{"formula": "TaNiRhCu", "sg": "I-4m2", "xc": "DFT-r2SCAN", "unscreened plasma energy of free electrons [eV]": 4.78, "least unscreened plasma energy over polarisations [eV]": 4.12, "lowest plasmon [eV]": 10.93, "sunlight absorbed by an opaque piece [%]": 44, "daylight through a 10 nm film [%]": 16, "width of hyperbolic range [eV]": 0.03}
{"formula": "intermetallic AgAu5", "sg": "Amm2, #38", "xc": "DFT-r2SCAN", "unscreened plasma energy of free electrons [eV]": 8.28, "least unscreened plasma energy over polarisations [eV]": 7.90, "lowest plasmon [eV]": 22.35, "plasmonic quality −ε1/ε2 at 633 nm": 3.5, "sunlight absorbed by an opaque piece [%]": 20, "daylight through a 10 nm film [%]": 53}
{"formula": "intermetallic La2Ru2Ga", "sg": "C2/c, #15", "xc": "DFT-r2SCAN", "unscreened plasma energy of free electrons [eV]": 2.44, "least unscreened plasma energy over polarisations [eV]": 1.74, "lowest plasmon [eV]": 11.35, "sunlight absorbed by an opaque piece [%]": 43, "daylight through a 10 nm film [%]": 16, "width of hyperbolic range [eV]": 0.00}
{"formula": "LaYRhIr", "sg": "F-43m", "xc": "DFT-r2SCAN", "unscreened plasma energy of free electrons [eV]": 3.70, "lowest plasmon [eV]": 11.40, "plasmonic quality −ε1/ε2 at 633 nm": 0.10, "sunlight absorbed by an opaque piece [%]": 42, "daylight through a 10 nm film [%]": 30, "mean interband ε2 from 800 to 2500 nm": 42}
{"formula": "intermetallic YCo2Al10", "sg": "Cmcm, #63", "xc": "DFT-r2SCAN", "unscreened plasma energy of free electrons [eV]": 2.71, "least unscreened plasma energy over polarisations [eV]": 2.36, "lowest plasmon [eV]": 16.61, "plasmonic quality −ε1/ε2 at 633 nm": 0.01, "sunlight absorbed by an opaque piece [%]": 38, "daylight through a 10 nm film [%]": 14}
{"formula": "intermetallic Mg2Ni3Zn", "sg": "R-3m, #166", "xc": "DFT-r2SCAN", "unscreened plasma energy of free electrons [eV]": 4.55, "least unscreened plasma energy over polarisations [eV]": 3.94, "lowest plasmon [eV]": 12.42, "plasmonic quality −ε1/ε2 at 633 nm": 0.85, "sunlight absorbed by an opaque piece [%]": 35, "daylight through a 10 nm film [%]": 35}
{"formula": "intermetallic YPt2CuGa", "sg": "I-4m2, #119", "xc": "DFT-r2SCAN", "unscreened plasma energy of free electrons [eV]": 5.06, "least unscreened plasma energy over polarisations [eV]": 4.86, "lowest plasmon [eV]": 12.74, "plasmonic quality −ε1/ε2 at 633 nm": 0.53, "sunlight absorbed by an opaque piece [%]": 36, "daylight through a 10 nm film [%]": 34}
{"formula": "tantalum tungsten silicide Ta2WSi6", "sg": "C222, #21", "xc": "DFT-r2SCAN", "unscreened plasma energy of free electrons [eV]": 2.89, "least unscreened plasma energy over polarisations [eV]": 2.25, "lowest plasmon [eV]": 21.42, "sunlight absorbed by an opaque piece [%]": 51, "daylight through a 10 nm film [%]": 17, "width of hyperbolic range [eV]": 0.00}
{"formula": "magnesium aluminum boride MgAlB4", "sg": "Immm, #71", "xc": "DFT-r2SCAN", "unscreened plasma energy of free electrons [eV]": 6.98, "least unscreened plasma energy over polarisations [eV]": 6.72, "plasmonic quality −ε1/ε2 at 633 nm": 0.70, "sunlight absorbed by an opaque piece [%]": 34, "daylight through a 10 nm film [%]": 55, "width of hyperbolic range [eV]": 0.00}
{"formula": "ZrRh7", "sg": "Fm-3m", "xc": "DFT-r2SCAN", "unscreened plasma energy of free electrons [eV]": 6.88, "lowest plasmon [eV]": 9.67, "plasmonic quality −ε1/ε2 at 633 nm": 1.0, "sunlight absorbed by an opaque piece [%]": 23, "daylight through a 10 nm film [%]": 16, "mean interband ε2 from 800 to 2500 nm": 77}
{"formula": "yttrium silver sulfide Y4AgS2", "sg": "Cmcm, #63", "xc": "DFT-r2SCAN", "unscreened plasma energy of free electrons [eV]": 2.18, "least unscreened plasma energy over polarisations [eV]": 1.61, "lowest plasmon [eV]": 12.74, "sunlight absorbed by an opaque piece [%]": 51, "daylight through a 10 nm film [%]": 46, "width of hyperbolic range [eV]": 0.00}
{"formula": "strontium platinum antimonide SrPt5Sb2", "sg": "Immm, #71", "xc": "DFT-r2SCAN", "unscreened plasma energy of free electrons [eV]": 3.60, "least unscreened plasma energy over polarisations [eV]": 3.37, "lowest plasmon [eV]": 12.47, "plasmonic quality −ε1/ε2 at 633 nm": 0.25, "sunlight absorbed by an opaque piece [%]": 41, "daylight through a 10 nm film [%]": 30}
{"formula": "intermetallic Sc2ZrPd5", "sg": "Pbam, #55", "xc": "DFT-r2SCAN", "unscreened plasma energy of free electrons [eV]": 3.57, "least unscreened plasma energy over polarisations [eV]": 3.34, "lowest plasmon [eV]": 10.18, "plasmonic quality −ε1/ε2 at 633 nm": 0.01, "sunlight absorbed by an opaque piece [%]": 44, "daylight through a 10 nm film [%]": 29}
{"formula": "Pt2Ni2GeSi", "sg": "P4mm, #99", "xc": "DFT-r2SCAN", "unscreened plasma energy of free electrons [eV]": 3.63, "least unscreened plasma energy over polarisations [eV]": 3.26, "lowest plasmon [eV]": 18.82, "sunlight absorbed by an opaque piece [%]": 46, "daylight through a 10 nm film [%]": 27, "width of hyperbolic range [eV]": 0.00}
{"formula": "intermetallic YMg2CuAu4", "sg": "R-3m, #166", "xc": "DFT-r2SCAN", "unscreened plasma energy of free electrons [eV]": 5.53, "least unscreened plasma energy over polarisations [eV]": 4.60, "lowest plasmon [eV]": 10.13, "plasmonic quality −ε1/ε2 at 633 nm": 1.2, "sunlight absorbed by an opaque piece [%]": 30, "daylight through a 10 nm film [%]": 33}
{"formula": "MnCoIr6", "sg": "P4/mmm", "xc": "DFT-r2SCAN", "unscreened plasma energy of free electrons [eV]": 5.75, "least unscreened plasma energy over polarisations [eV]": 5.25, "plasmonic quality −ε1/ε2 at 633 nm": 0.34, "sunlight absorbed by an opaque piece [%]": 25, "daylight through a 10 nm film [%]": 10, "width of hyperbolic range [eV]": 0.00}